{"formula": "gaseous Ga(vinyl)2⁺", "case": "singlet, cation of: divinylgallium", "xc": "ωB97X-D3(BJ)", "Ga(center)–C(ligand) distance [angstrom]": 1.887, "bond angle ∠(C–Ga–C) [°]": 179}